r2SCAN run on Ta5Nb6Mo in Cmmm finished: real part of the dielectric function at 633 nm = -1.3, imaginary part of the dielectric constant at a wavelength of 633 nm = 16
r2SCAN run on La2NiSi3 in P6/mmm finished: C_abs/V of a small sphere in water (400–700 nm) = 14 μm²/μm³, C_abs/V of a small sphere in water (700–1350 nm) = 5.0 μm²/μm³
r2SCAN run on SrMgBe2H8 in P-3 finished: energy above the convex hull = 2 meV atom⁻¹, atomization energy per atom = 2.83 eV atom⁻¹, ρ = 1.89 g cm⁻³
r2SCAN run on ordered CuSn0.5Ge0.5As2 in I-4 finished: worst-axis resistivity scaling figure of merit ρ_0 × λ = 17.8 ×10⁻¹⁶ Ω m²
r2SCAN+U run on Mn11Ta4O21 in P-3c1 finished: average partial charge on manganese by Bader partitioning = 1.53 e, average partial charge on tantalum by Bader partitioning = 2.97 e, average partial charge on oxygen by Bader partitioning = -1.37 e
r2SCAN run on Sr2Cu3Ga5 in Ibam finished: width of the hyperbolic region = 0.00 eV, average interband ε₂ between 800 and 2500 nm = 34
r2SCAN run on Y3Au8Al3 in C2/m finished: average partial charge on yttrium by Bader partitioning = 1.84 e, average partial charge on gold by Bader partitioning = -1.39 e, average partial charge on aluminum by Bader partitioning = 1.85 e
r2SCAN+rVV10 run on C14H19N3O3 in P-1 finished: mean Bader basin volume V_Bader of C = 7.8 Å3, mean Bader basin volume V_Bader of H = 6.1 Å3, mean Bader basin volume V_Bader of O = 17.6 Å3, mean Bader basin volume V_Bader of N = 15.0 Å3
r2SCAN run on LaCuGa6 in P4/mmm finished: reflectance at 450 nm = 60 %, reflectance at 550 nm = 59 %, reflectance at 633 nm = 57 %, reflectance at 650 nm = 58 %
r2SCAN run on K2RaAm2O7 in I4/mmm finished: average partial charge on potassium by Bader partitioning = 0.86 e, average partial charge on radium by Bader partitioning = 1.62 e, average partial charge on americium by Bader partitioning = 2.40 e, average partial charge on oxygen by Bader partitioning = -1.16 e
r2SCAN run on Y2CSb in R-3m finished: worst-axis resistivity scaling figure of merit ρ_0 × λ = 262 ×10⁻¹⁶ Ω m²
r2SCAN shifted to the HSE06 gap run on CsBaNpO4 in I4mm finished: E_onset (direct absorption, α = 1/μm) = 3.32 eV, computed absorption edge offset above E_g = 0.54 eV, E_onset (direct absorption, α = 10/μm) = 5.66 eV, 589 nm absorption coefficient due to k-conserving transitions = 0.00 per μm, theoretical maximum power conversion efficiency of a 0.5 μm thick solar cell from direct absorption = 1.6 %
r2SCAN+U run on AgBiCoF6 in P-31c finished: separation of the two highest valence bands in the VBM spin channel = 0.00 eV
r2SCAN+rVV10 run on ordered Cs0.5Rb0.25K0.25Br in P2/m finished: electron occupation of the 5p subshell per cesium atom = 6.0, DOS-weighted average of E − E_VBM over occupied Cs 5p states = -6.33 eV, electron occupation of the 4p subshell per rubidium atom = 6.0, DOS-weighted average of E − E_VBM over occupied Rb 4p states = -8.64 eV, electron occupation of the 3p subshell per potassium atom = 6.0, DOS-weighted average of E − E_VBM over occupied K 3p states = -11.51 eV
r2SCAN run on ScNi6Ga6 in Immm finished: ΔE_f = -0.48 eV atom⁻¹
HSE06 run on K2PuSi2O6 in R-3m finished: computed VBM–CBM gap = 2.75 eV
r2SCAN run on La2Sc2Pt2O in I4/mmm finished: N(E_F) with SOC = 0.70 per eV per atom, E_coh (SOC) = 5.86 eV atom⁻¹
r2SCAN run on LaCeCu2O2Te2 in P4mm finished: electric field gradient (EFG) V_zz at lanthanum nuclei = 9.62 ×10²¹ V/m², asymmetry parameter η of the La EFG tensor = 0.00, unsigned quadrupole coupling constant (QCC) of La = 47.9 MHz, highest La NQR frequency = 10.3 MHz, electric field gradient (EFG) V_zz at copper nuclei = -0.57 ×10²¹ V/m², asymmetry parameter η of the Cu EFG tensor = 0.54
r2SCAN run on PuCoAl in Amm2 finished: electron occupation of the 3p subshell per aluminum atom = 1.9, E_F-referenced center of mass of the occupied Al 3p partial DOS = -2.70 eV
r2SCAN run on Rb2TlCd2F7 in I4/mmm finished: ΔE_f = -2.55 eV atom⁻¹
r2SCAN+rVV10 run on BaIrSb2 in Cmcm finished: unscreened Drude plasma frequency ħω_p = 3.53 eV, minimum unscreened plasma energy over polarizations = 2.72 eV, lowest plasmon energy = 12.42 eV, solar energy absorption of an opaque layer = 49 %, luminous transmittance T_lum for a 10 nm thin film = 33 %, width of the hyperbolic region = 0.00 eV
r2SCAN run on Sc2MgRu in P4/mmm (remark: metallic, and in good metals electrons carry most of the heat) finished: B/G = 1.74, speed of longitudinal sound waves = 5.42 km/s, v_t = 3.09 km/s, average elastic wave velocity v_m = 3.44 km/s, T_Debye = 375 K, minimum phonon thermal conductivity = 0.87 W/m·K
r2SCAN run on Hf4ON in P2_1/c finished: cell volume per atom = 15.3 Å³/atom
r2SCAN run on YZrNbN3 in P2_1/m finished: electron occupation of the 4d subshell per yttrium atom = 1.6, E_F-referenced center of mass of the occupied Y 4d partial DOS = -3.68 eV, electron occupation of the 4d subshell per zirconium atom = 2.3, E_F-referenced center of mass of the occupied Zr 4d partial DOS = -3.75 eV, electron occupation of the 4d subshell per niobium atom = 3.5, E_F-referenced center of mass of the occupied Nb 4d partial DOS = -3.22 eV